Simulation summary

formula & symmetry & case & theory & vacuum work function [eV] \\
\hline
La$_{2}$Ni$_{2}$Zn & Immm & (100) surface plane, film thickness 6.5 Å & GGA-PBEsol & 2.92 \\
AgAl & P4/nmm & (100) surface plane, film thickness 8.6 Å & GGA-PBEsol & 4.16 \\
SrPtCuAs2 & P4/nmm & (100) surface, 6.5 Å film & r2SCAN+SOC & 4.08 \\
RhCoZnAl & F$\bar{4}$3m & (110) surface plane, film thickness 4.1 Å & GGA-PBEsol & 4.66 \\